{"formula": "amorphous-phase InGaZnO4", "case": "In atom (bonded to 6 O; 2.72 Å from the defect) at an O vacancy holding one H (charge +1; as H on metal; the missing O was bonded to 3 In and 1 Ga; nearest metals In at 2.2 Å, Ga at 2.3 Å, In at 2.3 Å, In at 2.7 Å and Ga at 3.6 Å)", "xc": "r²SCAN", "remark": "such values missed their lab check, which had only other elements; a learned potential made the glass", "QCC C_Q for In-115 [MHz]": 224, "EFG tensor asymmetry": 0.85}